Task: estimate the r2SCAN meta-GGA result for the (022̄1) facet of rhombohedral Be₃CoTi₄ (#166).
Answer: surface energy 2.56 J/m2

Q: What does r2SCAN+rVV10 give for RbLi2Sc3O6 (P63/mmc)?
A: The volume is 11.4 Å³/atom.